freestanding (110)-oriented tetragonal Hf0.5Zr0.5O2 (P42/nmc) thin film with a thickness of 6 cation layers, indexed on a 3.6 × 3.6 × 5.2 Å cell, Hf and Zr in alternate planes, with 1 H2O taken up on each face per 26 Å² cell by one-shot HSE06 on r2SCAN+rVV10 orbitals and geometries (remark: not checked against measurements; it may have no barrier to the lower form; sensitive to the arrangement of H; only metastable; the k-mesh can miss a band edge) → ionization energy averaged over both surfaces 7.54 eV, mean electron affinity of the two faces 2.09 eV, computed E_gap (counting any surface states) 5.45 eV